compound	symmetry	method	result
Ba2SrSbN	P4/mmm	r²SCAN+rVV10	imaginary part of the interband dielectric function at 3 eV 7.3; imaginary part of the interband dielectric function at 5 eV 5.9
Ba2PdZn3Sn4	P-4m2	r2SCAN meta-GGA	unscreened Drude ħω_p 4.44 eV; unscreened plasma energy (minimum over polarisation directions) 2.85 eV; first (lowest) plasmon energy 11.33 eV; fraction of incident sunlight absorbed by an opaque specimen 40 %; light transmittance τv of a 10 nm layer 23 %; width of the photon-energy range with hyperbolic dispersion 0.00 eV
Y3Rh4Ga2	C2/m	r2SCAN meta-GGA	mean net atomic charge of Y from Bader analysis 1.68 e; mean net atomic charge of Rh from Bader analysis -1.29 e; mean net atomic charge of Ga from Bader analysis 0.06 e
PbNpBr6	C2/m	r²SCAN+rVV10	electron effective mass m* 1.80 m_e
BaIn2Ge2	I4/mmm	r2SCAN meta-GGA	wavelength of the dip in reflectivity 700 nm; reflectivity at the dip 48 %
Cs2CuHgF6	I4/mmm	r²SCAN+U	distance to the convex hull 0.0 meV per atom; density 6.07 g/cm^3; formation enthalpy with spin-orbit coupling -2.307 eV per atom
Fr2NaInAs2	Ibam	r²SCAN+rVV10	distance to the convex hull 0.0 meV per atom; density 6.01 g/cm^3; formation enthalpy with spin-orbit coupling -0.656 eV per atom
Cs3Rb2PuF9	P-3m1	r2SCAN meta-GGA	computed lowest direct bandgap 1.46 eV; computed fundamental gap including spin–orbit effects 1.52 eV